Calculated properties

We ran r2SCAN on Ba8CuGa2 in C2/m (remark: metallic, and in good metals electrons carry most of the heat) and found that its bulk modulus divided by modulus of rigidity is 1.62, its longitudinal wave speed cL is 2.32 km s⁻¹, its shear wave velocity is 1.35 km s⁻¹, its average sound speed v_avg is 1.49 km s⁻¹, its Debye temperature (ΘD) is 127 K and its minimal lattice thermal conductivity (k_min) is 0.23 W m⁻¹ K⁻¹.
When C11H7N5 in Cc is calculated with r²SCAN+rVV10, the bulk modulus divided by modulus of rigidity is 3.02, the longitudinal wave speed cL is 3.61 km s⁻¹, the shear wave velocity is 1.73 km s⁻¹, the average sound speed v_avg is 1.95 km s⁻¹, the Debye temperature (ΘD) is 269 K and the minimal lattice thermal conductivity (k_min) is 0.85 W m⁻¹ K⁻¹.